ordered Ti$_{0.5}$Zr$_{0.5}$O$_{2}$ [Cmmm]
functional: SevenNet-0 (machine-learned potential)
atomic volume: 12 Å3/atom

TiTaO4 [P-4m2], at 8 GPa
functional: RPBE
net magnetization: 0.2 μ_B/atom